Calculated properties

wurtzite TlAs, (20$\bar{2}$1)-oriented surface
functional: r²SCAN
surface formation energy: 0.35 J/m2